Simulation summary

1. monoclinic hafnium oxide (#14), H in an interstitial position, charge 0, spin 1/2, about C1 symmetry, nucleus: H with 1 O at 1.80 Å and 2 Hf at 2.13 to 2.50 Å, part of the defect and with the most spin: PBEsol on HSE06 geometries (remark: this charge is never the stable one) isotropic ¹H hyperfine coupling a 972 MHz, axial ¹H hyperfine coupling b (A∥ = a + 2b) 6.21 MHz, net spin on the atom (in its Voronoi cell) 0.544 electrons
2. rutile (titanium dioxide), H–H defect pair (H_i–H_i), charge 0, spin 1, about C1 symmetry, nucleus: H with 1 O at 0.98 Å, part of the defect, 3.69 Å from the atom with the most spin: hybrid DFT (HSE06) isotropic ¹H hyperfine coupling a -0.01 MHz, axial ¹H hyperfine coupling b (A∥ = a + 2b) 0.61 MHz, net spin on the atom (in its Voronoi cell) 0.000 electrons
3. α-quartz silica, H–H defect pair (H_i–H_i), charge -1, spin 1/2, about C2 symmetry, nucleus: H with 1 H at 1.39 Å and 1 Si at 1.63 Å, part of the defect and with the most spin, mean of 2 alike: hybrid DFT (HSE06) (remark: this charge is never the stable one) isotropic ¹H hyperfine coupling a 665 MHz, axial ¹H hyperfine coupling b (A∥ = a + 2b) 6.87 MHz, net spin on the atom (in its Voronoi cell) 0.401 electrons, net s spin on the atom (in its PAW sphere) 0.173 electrons, net p spin on the atom (in its PAW sphere) 0.002 electrons
4. 4H-silicon carbide (#186), O–H defect pair (O_C–H_i), 4H polytype, charge 0, spin 1/2, on the quasi-cubic site of C, about C1 symmetry, nucleus: H with 2 Si at 1.55 to 1.74 Å, part of the defect, 1.74 Å from the atom with the most spin: PBEsol on HSE06 geometries (remark: this charge is never the stable one) isotropic ¹H hyperfine coupling a -23.9 MHz, axial ¹H hyperfine coupling b (A∥ = a + 2b) 13.4 MHz, net spin on the atom (in its Voronoi cell) 0.075 electrons
5. monoclinic zirconia (#14), H in an interstitial position, charge 0, spin 1/2, about C1 symmetry, nucleus: H with 1 O at 0.98 Å and 1 Zr at 2.36 Å, part of the defect, 2.36 Å from the atom with the most spin: PBEsol on HSE06 geometries (remark: this charge is never the stable one) isotropic ¹H hyperfine coupling a 5.68 MHz, axial ¹H hyperfine coupling b (A∥ = a + 2b) 1.84 MHz, net spin on the atom (in its Voronoi cell) 0.011 electrons
6. ordered Hf0.5Zr0.5O2 (#7), H in an interstitial position, polar orthorhombic phase, Hf and Zr in alternate (001) planes, charge 0, spin 1/2, about C1 symmetry, nucleus: H with 1 O at 1.01 Å, 2 Hf at 2.41 to 2.43 Å and 1 Zr at 2.56 Å, part of the defect, 2.56 Å from the atom with the most spin: hybrid DFT (HSE06) (remark: this charge is never the stable one) isotropic ¹H hyperfine coupling a 17.6 MHz, axial ¹H hyperfine coupling b (A∥ = a + 2b) 18.3 MHz, net spin on the atom (in its Voronoi cell) 0.210 electrons, net s spin on the atom (in its PAW sphere) 0.006 electrons, net p spin on the atom (in its PAW sphere) 0.013 electrons
7. wurtzite GaN (P63mc), vacancy of N next to interstitial H, charge +1, spin 1/2, about Cs symmetry, nucleus: H with 2 Ga at 1.79 Å, part of the defect, 2.5 Å from the atom with the most spin: DD-PBE0 on HSE06 geometries (remark: this charge is never the stable one) isotropic ¹H hyperfine coupling a 116 MHz, axial ¹H hyperfine coupling b (A∥ = a + 2b) 6.36 MHz, net spin on the atom (in its Voronoi cell) 0.157 electrons
8. aluminum nitride, H–H defect pair (H_i–H_i), charge -1, spin 1/2, about C3v symmetry, nucleus: H with 3 Al at 1.75 to 1.76 Å, part of the defect, 2.22 Å from the atom with the most spin: r2SCAN on HSE06 geometries (remark: this charge is never the stable one) isotropic ¹H hyperfine coupling a 10.3 MHz, axial ¹H hyperfine coupling b (A∥ = a + 2b) 3.85 MHz, net spin on the atom (in its Voronoi cell) 0.003 electrons